According to r2SCAN, CsAuHgSe2 (Cmme) has a formation energy of -0.66 eV/atom.

According to mBEEF, FrAgCu2S2 (C2/m, no. 12) (C2/m-type order, 33% pairs of dissimilar atoms) (remark: doubtful: it includes the strain energy of another functional's geometry) has a formation energy of -0.61 eV/atom.

According to HSE06, Li4Sc3InTe8 (C2/m, no. 12) has a formation energy of -1.17 eV/atom.

At the LAK level, NbAgSi2 (P4/nmm, no. 129) (remark: doubtful: it includes the strain energy of another functional's geometry) shows a formation energy of -0.09 eV/atom.

According to rev-vdW-DF2, Ta2WS4Te2 (P3m1) has a formation energy of -0.79 eV/atom.

At the r2SCAN level, Sc3N (R-3c, no. 167) shows a formation energy of -0.98 eV/atom.

According to r2SCAN+rVV10, TiCo6Ge6 (P6/mmm, no. 191) (remark: doubtful: it includes the strain energy of another functional's geometry) has a formation energy of -0.18 eV/atom.

According to LDA, SrPbZn2Cl8 (I-4) (remark: doubtful: it includes the strain energy of another functional's geometry) has a formation energy of -1.66 eV/atom.